First-principles data

r2SCAN run on wurtzite indium(III) nitride in P6₃mc, point defect As_N finished: d_min(As–In), q = +1 = 2.49 Å, As off-site displacement, q = +1 = 0.09 Å, d_min(As–In), q = 0 = 2.46 Å, As off-site displacement, q = 0 = 0.06 Å